{"formula": "amorphous SiO2 with 4.1 OH per nm²", "case": "reaction O-[C3H9Si]* + SiH2(NEt2)2 → O-SiH2(NEt2)* + [C3H9Si]NEt2 (SiH2(NEt2)2 = bis(diethylamino)silane) at a full inhibitor layer of (dimethylamino)trimethylsilane (bound by SiMe3(NMe2) + H* → SiC3H9* + C2H7N; 2.8 per nm²), less one molecule per cell,, 1.45 nm² cell", "xc": "HSE06-D3(BJ)//r2SCAN+rVV10", "remark": "not checked against measurements; from a constrained structure, not a true saddle; one patch of a glass that a learned potential made; the slab has a lower form", "transition-state energy (relative to the separated reactants) [eV]": 1.46, "activation barrier (from the adsorbed state) [eV]": 2.21}